DFT results

orthorhombic Er1 Ni1 Sn1 [#62] / r2SCAN / density of states at the Fermi level 0.50 per eV per atom
tetragonal Au3 Rh1 Zn4 [#123] / r2SCAN / density of states at the Fermi level 0.24 per eV per atom
orthorhombic In4 Mg1 Pt1 [#63] / r2SCAN / density of states at the Fermi level 0.27 per eV per atom
monoclinic La5 Pt2 Ru1 [#12] / r2SCAN / density of states at the Fermi level 0.73 per eV per atom
L10 MgIn / r2SCAN / density of states at the Fermi level 0.35 per eV per atom
tetragonal Ta6 V1 W1 [#139] / r2SCAN / density of states at the Fermi level 0.89 per eV per atom
orthorhombic Au1 Ba2 Pt1 [#38] / r2SCAN / density of states at the Fermi level 0.54 per eV per atom
tetragonal Au4 Ca2 Mg1 Sn3 [#115] / r2SCAN / density of states at the Fermi level 0.41 per eV per atom
tetragonal Al1 Au2 In1 Se4 [#82] / r²SCAN+rVV10 / density of states at the Fermi level 0.003 per eV per atom
orthorhombic Pd1 Si1 Te4 [#36] / r²SCAN+rVV10 / density of states at the Fermi level 0.29 per eV per atom
tetragonal Cr3 Ir4 V1 [#139] / r2SCAN / density of states at the Fermi level 0.78 per eV per atom
monoclinic ordered Hf₂In₀.₅Al₀.₅ [#12] / r2SCAN / density of states at the Fermi level 0.46 per eV per atom
LaNi6Si4 [P-6m2] / r2SCAN / density of states at the Fermi level 0.54 per eV per atom
orthorhombic Ag2 Ca1 Mg4 [#65] / r2SCAN / density of states at the Fermi level 0.44 per eV per atom
tetragonal Eu2 I3 Sb1 Sr1 [#123] / r²SCAN+rVV10 / density of states at the Fermi level 0.013 per eV per atom
orthorhombic Co1 Zn6 [#65] / r2SCAN / density of states at the Fermi level 0.29 per eV per atom
VPt9Ga2 [P4/mmm] / r2SCAN / density of states at the Fermi level 0.66 per eV per atom
tetragonal Ba1 Ge1 In2 Pt1 [#107] / r2SCAN / density of states at the Fermi level 0.42 per eV per atom
hexagonal Co1 Ga3 Y8 [#186] / r2SCAN / density of states at the Fermi level 0.059 per eV per atom
Ru2TiSn [P4/mmm] / r2SCAN / density of states at the Fermi level 0.022 per eV per atom
monoclinic Ba3 Sn3 Zn1 [#12] / r2SCAN / density of states at the Fermi level 0.13 per eV per atom
YSc3Ga2 [Pmc21] / r2SCAN / density of states at the Fermi level 0.61 per eV per atom
Mg3Pd2Zn4 [C2/m] / r2SCAN / density of states at the Fermi level 0.26 per eV per atom
La6GeSb5 [C2/m] / r²SCAN+rVV10 / density of states at the Fermi level 0.53 per eV per atom
tetragonal Rh9 Ru1 V2 [#123] / r2SCAN / density of states at the Fermi level 0.78 per eV per atom
Ba3ZnGa4 [Pmmn] / r2SCAN / density of states at the Fermi level 0.37 per eV per atom
monoclinic Ge1 Hf1 Pd1 [#11] / r2SCAN / density of states at the Fermi level 0.21 per eV per atom
NbPdCu [P-6m2] / r2SCAN / density of states at the Fermi level 0.78 per eV per atom
orthorhombic Ba1 Cu2 Zn1 [#59] / r2SCAN / density of states at the Fermi level 0.58 per eV per atom
orthorhombic As2 Mg1 Ni5 [#71] / r2SCAN / density of states at the Fermi level 0.59 per eV per atom
hexagonal Co2 Sn1 Ti1 [#194] / r2SCAN / density of states at the Fermi level 0.20 per eV per atom
monoclinic C1 Ru2 Sc2 Si2 [#12] / r2SCAN / density of states at the Fermi level 0.50 per eV per atom